Simulation summary

compound & space group & method & remark & formation energy [eV atom⁻¹] \\
\hline
Hf$_3$S$_5$Te & P31m, #157 & LAK & doubtful: it includes the strain energy of another functional's geometry & -1.67 \\